Calculated properties

Fr2MoAgBr6 [Fm-3m] | DFT-HSE06 | calculated bandgap energy: 2.09 eV
Mg2Ge [P4/nmm] | HSEsol | calculated bandgap energy: 0.00 eV [expt.: Mg2Ge (Fm-3m): band gap 0.55 eV (polycrystal, thermal gap, extrapolated to 0 K)]
AlGa5N3P3 [Cm] | HSE06+D3(BJ) | calculated bandgap energy: 0.00 eV
MgCd4Te5 [R3m], under uniaxial strain of +0.75% in the [1-100] direction | DFT-HSE06 | calculated bandgap energy: 1.69 eV
TiSnSe4 [P-3m1] | HSE06+D3(BJ) | calculated bandgap energy: 0.43 eV
Al3NP2 [P3m1], under 20 GPa | DFT-HSE06 | calculated bandgap energy: 0.67 eV
HfMnAu4 [P4/mmm], under 16 GPa | MS-B86bl | calculated bandgap energy: 0.00 eV
AgGa3As2Se2 [P-4m2] | DFT (LDA) | calculated bandgap energy: 0.00 eV
SnGeO4 [Pmmm] | DFT-HSE06 | calculated bandgap energy: 2.80 eV
LiScAgAl [F-43m] | HSE12s | calculated bandgap energy: 0.00 eV
GaO [Immm] | DFT-HSE06 | calculated bandgap energy: 3.07 eV
ZrAuCl6 [P-1], (010) biaxial strain, ε = -3% | HSE06+D3(BJ) | calculated bandgap energy: 0.00 eV